DFT results

According to HSE, VTaNbIr (F-43m, no. 216) has a cell volume per atom of 15.4 Å3/atom. According to AFQMC, BaMgBiH (P3m1) has a cohesive energy per atom of 2.909 eV atom⁻¹. According to r²SCANh, KBr<sub>2</sub>Cl (R-3m, no. 166) has a calculated bandgap of 3.07 eV. At the HSE level, LaIrAl5 (P4/mmm) shows a calculated bandgap of 0.00 eV. According to HSE, TiRhPtAu (Pmmm) has a calculated bandgap of 0.00 eV. According to optPBE-vdW, SrZn2Al2 (P4/mmm) has a formation energy per atom of -0.31 eV atom⁻¹. According to r²SCAN, LaMnSbO<sub>6</sub> (P312, no. 149) ((10-10) plane strained biaxially by -1%) has a frequency of the lowest Γ-point optical mode (negative values denote imaginary frequencies) of 122.8 cm^-1. At the r²SCAN level, Ti<sub>2</sub>CuAl<sub>8</sub> (P4/mmm, no. 123) shows a mass density of 3.635 g/cm³, a mean NN distance of 2.623 Å, a lattice constant a of 4.026 Å, a c of 10.57 Å and an average of the 8 shortest interatomic distances from the Cu site of 2.453 Å. According to BEEF-vdW, MgBeSi2As4 (I-4) has a cell volume per atom of 21.8 Å3/atom. According to r²SCAN+D3(BJ), HfSSe (P3m1, no. 156) (pressurized to 2 GPa) has a cell volume per atom of 22.5 Å3/atom. According to rVV10, AgAuGe<sub>2</sub>Se<sub>2</sub>S<sub>4</sub> (Cm, no. 8) has a calculated bandgap of 0.00 eV. According to SCAN+rVV10, Nb<sub>2</sub>Fe (P-3m1, no. 164) (remark: doubtful: a missing or small moment may come from starting with too little spin, or none) has a cell volume per atom of 15.1 Å3/atom.